DFT results

We ran B3LYP-D4/C-PCM with 12 explicit outer waters on aqueous C6H7O7⁻ (singlet, protonated at alcohol O and carboxyl O ×2; ligand, in any protonation state: citrate) and found that its average hydrogen-bond number ⟨NHB⟩ (donor: solute, acceptor: outer waters) is 2 and its average number of hydrogen bonds accepted from outer-sphere water molecules is 7.3.
We ran B3LYP-D4/C-PCM with 12 explicit outer waters on aqueous C4H4O4²⁻ (singlet; ligand, in any protonation state: succinate) and found that its average hydrogen-bond number ⟨NHB⟩ (donor: solute, acceptor: outer waters) is 0.0 and its average number of hydrogen bonds accepted from outer-sphere water molecules is 9.7.